DFT results

With PBEsol on HSE06 geometries, we obtain for the $\mathrm{Si_{i}}$ defect in 4H-SiC (4H polytype, charge +3, spin 1/2, about C3v symmetry, nucleus: C with 4 Si at 1.82 to 1.90 Å, 4.1 Å from the atom with the most spin, mean of 3 alike) (remark: this charge is never the stable one) an isotropic ¹³C hyperfine coupling a of 26.6 MHz, an axial ¹³C hyperfine coupling b (A∥ = a + 2b) of 2.34 MHz and a net spin on the atom (in its Voronoi cell) of 0.024 electrons.